DFT results

DFT-HSE06 run on ordered Ge0.75Si0.25C [No. 187] (remark: doubtful: it includes the strain energy of another functional's geometry) finished: ΔHf = 0.69 eV per atom